tetragonal LiTi2NbIn2 (space group P4/mmm); r2SCAN; calculated density 6.37 g/cm3; energy of cohesion 3.93 eV per atom; total DOS at the Fermi energy 0.742 per eV per atom